First-principles data

When Ti2N2IBr [Pmm2] is calculated with HSE06 hybrid DFT, the calculated minimum direct band gap is 0.50 eV.
We ran HSE06 hybrid DFT on Cs3P7 [P41] and found that its calculated minimum direct band gap is 3.16 eV, its ρ$_{calc}$ is 2.85 g/cm^3 and its E$_{compound}$ − E$_{competing}$ phases is -49 meV atom⁻¹.
We ran HSE06 hybrid DFT on NaLu$_{5}$S$_{8}$ [C2/m, #12] and found that its calculated minimum direct band gap is 2.36 eV.
We ran HSE06 hybrid DFT on CsTlCl$_{2}$ [Fm$\bar{3}$m, #225] and found that its calculated minimum direct band gap is 5.21 eV.
When Cs$_{4}$Ni$_{3}$RhO$_{8}$ [Amm2, #38] is calculated with r2SCAN meta-GGA, the calculated minimum direct band gap is 0.13 eV.
When NbOF3 [Imm2] is calculated with HSE06 hybrid DFT, the calculated minimum direct band gap is 5.67 eV.
When MoBO3 [R-3c] is calculated with r2SCAN meta-GGA, the calculated minimum direct band gap is 1.99 eV.
We ran HSE06 hybrid DFT on NaCuNb$_{2}$S$_{4}$ [P3m1, #156] and found that its calculated minimum direct band gap is 0.88 eV.
We ran r2SCAN meta-GGA on thallium thorium iodide (Tl6ThI10) [C2/m] and found that its calculated minimum direct band gap is 2.83 eV.
When Na2RhTeO6 [R3] is calculated with r2SCAN meta-GGA, the calculated minimum direct band gap is 0.46 eV.
When KAgBi$_{2}$O$_{4}$ [P$\bar{1}$, #2] is calculated with HSE06 hybrid DFT, the calculated minimum direct band gap is 3.19 eV.
We ran HSE06 hybrid DFT on Pb$_{5}$S$_{4}$Br$_{2}$ [C2/m, #12] and found that its calculated minimum direct band gap is 1.48 eV.
We ran HSE06 hybrid DFT on KSiB3 [Cm] and found that its calculated minimum direct band gap is 2.94 eV.
We ran HSE06 hybrid DFT on dibromine trioxide [P1, #1] and found that its calculated minimum direct band gap is 3.45 eV.
When LiMg$_{2}$InS$_{4}$ [Pmn2$_{1}$, #31] is calculated with HSE06 hybrid DFT, the calculated minimum direct band gap is 3.87 eV.
When Rb$_{2}$CuInCl$_{6}$ [P$\bar{3}$m1, #164] is calculated with HSE06 hybrid DFT, the calculated minimum direct band gap is 2.86 eV.
When NbS$_{2}$Cl$_{2}$ [C2/m, #12] is calculated with HSE06 hybrid DFT, the calculated minimum direct band gap is 2.49 eV.
When iron trifluoride [R$\bar{3}$, #148] is calculated with r2SCAN+U, the calculated minimum direct band gap is 3.86 eV.
We ran DFT (PBE) on Ba$_{3}$AuO$_{2}$I$_{3}$ [R32, #155] and found that its calculated minimum direct band gap is 2.76 eV.
When RbYTe4 [P4/nbm] is calculated with HSE06 hybrid DFT, the calculated minimum direct band gap is 1.58 eV.
When GdCuOSe [P4/nmm] is calculated with DFT (PBE), the calculated minimum direct band gap is 1.04 eV.
We ran HSE06 hybrid DFT on Rb$_{2}$K$_{4}$O$_{3}$ [C2/m, #12] and found that its calculated minimum direct band gap is 3.09 eV.
When LiFeAs [I-4m2] is calculated with r2SCAN meta-GGA, the calculated minimum direct band gap is 0.44 eV.
When Tl$_{2}$TiWO$_{6}$ [R3m, #160] is calculated with HSE06 hybrid DFT, the calculated minimum direct band gap is 2.72 eV, the ρ$_{calc}$ is 9.01 g/cm^3 and the E$_{compound}$ − E$_{competing}$ phases is 180 meV atom⁻¹.